Calculated properties

Formula  Symmetry  Case  Functional  Remark  Result
Be3HgS2Se2  No. 160  -  DFT-PBEsol  -  lattice constant a 3.651 Å; lattice constant c 37.34 Å; density 5.196 g/cm³; mean distance to the nearest neighbour 2.185 Å; shortest distance between two atoms 2.077 Å
NbRuAl2  No. 119  (100)-oriented surface, 3.9 Å thick film  DFT-PBE  doubtful: it includes the strain energy of another functional's geometry  surface energy 1.73 J/m²
rhombohedral Bi2Se3  No. 166  two-dimensional crystal, 2 layers thick  PBE+D3(BJ)  -  electron affinity 5.06 eV
SiGe2N4  P21/m  (010) surface, 4.5 Å film  WC  -  ionization energy 5.96 eV